r2SCAN+rVV10 run on GaMe3 adsorbed on dried amorphous SiO2, with strained, exposed Si and 1.4 free OH per nm², coverage 0.69 per nm², intact (remark: one small patch, and a learned potential made the glass; the surface is metastable, as it has a lower form; at best metastable, as a reacted form is lower in r2SCAN+rVV10) finished: shortest bond from adsorbate Ga to surface O = 2.29 Å, largest change in Ga-C bond length on adsorption = 0.014 Å